Simulation summary

[GGA-PBEsol] Ba2AlSbO6 (space group Fm-3m): ΔEf = -2.61 eV/atom
[LAK] FeB-type ZrGe (remark: doubtful: it includes the strain energy of another functional's geometry): ΔEf = -0.78 eV/atom
[BEEF-vdW] Mg₃Sn₂S₃Te₂ (space group R3m, rhombohedral) (remark: doubtful: it includes the strain energy of another functional's geometry): ΔEf = -0.81 eV/atom
[GGA-PBEsol] Ag2CuNTe4 (space group I-4): ΔEf = 0.32 eV/atom
[r2SCAN meta-GGA] ordered Ge₀.₅Si₀.₅O₂ (space group C2, monoclinic): ΔEf = -2.39 eV/atom
[OFR2] ZrI₂ (space group R3m, rhombohedral) (remark: doubtful: it includes the strain energy of another functional's geometry): ΔEf = -1.18 eV/atom; vs expt.: ZrI2 (phase not stated): formation enthalpy -259 kJ/mol (298 K)
[optPBE-vdW] CoPt₄Ni₈ (space group C2/m, monoclinic) (remark: doubtful: it includes the strain energy of another functional's geometry): ΔEf = -0.04 eV/atom
[r2SCAN meta-GGA] ordered BaAl₁.₅In₀.₅O₄ (space group P3, trigonal): ΔEf = -2.97 eV/atom
[GGA-PBEsol] ordered Mg₀.₇₅Cd₀.₂₅S (space group P4̄3m, cubic): ΔEf = -1.22 eV/atom
[r2SCAN meta-GGA] TiCu₃Al (space group Cmcm, orthorhombic): ΔEf = -0.26 eV/atom
[r2SCAN meta-GGA] CoNi₂Al₃ (space group P3̄m1, trigonal): ΔEf = -0.60 eV/atom
[AM05] GaNbO₄ (space group Pnc2, orthorhombic): ΔEf = -2.35 eV/atom
[r2SCAN meta-GGA] Zn4SSe3 (space group Pmn21): ΔEf = -0.87 eV/atom
[HSE06 hybrid DFT] HgAlSbSe (space group R3m, rhombohedral): ΔEf = -0.39 eV/atom
[GGA-PBEsol] LuSbO₄ (space group P2₁/c, monoclinic): ΔEf = -2.42 eV/atom
[r2SCAN meta-GGA] Y6WS12 (space group R-3): ΔEf = -1.93 eV/atom